DFT results

We ran PBEsol ΔSCF on r2SCAN+rVV10 geometries on a C atom (in C4H10Al; bonded to 2 H, C and Al; C-C 1.54 Å, C-Al 1.97 Å) of the adsorbed product of the step O-H* + AlEt3 → O-AlEt2* + C2H6 on hydroxylated monoclinic HfO2(-111) surface (2.3 terminal OH/nm², 2.3 bridging OH/nm²) (coverage 0.76 per nm²) (remark: not checked against measurements; the product may have lower forms) and found that its core-level C 1s binding-energy shift (relative to C bonded to 2 H, C and Al in gaseous AlEt3) is -1.08 eV. When a C atom (bonded to 2 H, C and Zn) of intact adsorbed ZnEt2 on Mo(110), with half a layer of O in threefold hollows (2×1) (coverage 0.89 per nm²) is calculated with RPBE ΔSCF on r2SCAN+rVV10 geometries (remark: not checked against measurements; at best metastable, as a reacted form is lower), the core-level C 1s binding-energy shift (relative to C bonded to 2 H, C and Zn in gaseous ZnEt2, after adding the adsorbate-free surface's work function) is -1.44 eV. When a C atom (in a molecule with no bond to the surface; bonded to 2 H, C and P) of intact adsorbed BuPO3H2 on α-cristobalite SiO2(101) with 4.9 Q³ silanols/nm² (coverage 0.61 per nm²) is calculated with PBEsol ΔSCF on r2SCAN+rVV10 geometries (remark: not checked against measurements), the core-level C 1s binding-energy shift (relative to C bonded to 2 H, C and P in gaseous BuPO3H2) is -0.13 eV. We ran r2SCAN ΔSCF on r2SCAN+rVV10 geometries on a C atom (in C8H10O2Ru; bonded to 3 H and C; 3.3 Å above the adsorbate-free surface's top heavy atom) of the adsorbed product of the step Ru(dmbd)(CO)3 → Ru(dmbd)(CO)2* + CO* (dmbd = 2,3-dimethylbutadiene) on bare TiN(100) surface (coverage 0.86 per nm²) (remark: not checked against measurements; the product may have lower forms) and found that its core-level C 1s binding-energy shift (relative to C bonded to 3 H and C in gaseous Ru(dmbd)(CO)3, after adding the adsorbate-free surface's work function) is -2.80 eV, its initial-state part of the C 1s shift (relative to C bonded to 3 H and C in gaseous Ru(dmbd)(CO)3, after adding the adsorbate-free surface's work function) is -0.91 eV and its final-state (screening) part of the C 1s shift (relative to C bonded to 3 H and C in gaseous Ru(dmbd)(CO)3, after adding the adsorbate-free surface's work function) is -1.89 eV.